Simulation summary

Within r2SCAN molecular dynamics, the recoil ejection of Al from the surface of bare α-Al2O3(0001) (kick 25° from the outward normal at a random open azimuth to the Al atom, which has 3 Al-O bonds to the surface and is outermost, 1.37 nm² cell at 0 K, one trajectory after a recoil of 18.42 eV) is found to have a peak restoring force on Al of 6.97 eV/Å, a height of the Al atom above its initial position when the force peaks of 0.90 Å, an ejection angle from the surface normal as the Al clears the surface of 41 deg, an in-plane kinetic energy of Al on leaving the surface of 1.33 eV, a slab kinetic energy as the Al atom clears the surface of 1.03 eV and a largest displacement of any substrate atom when the aluminum atom breaks free of the surface of 0.29 Å.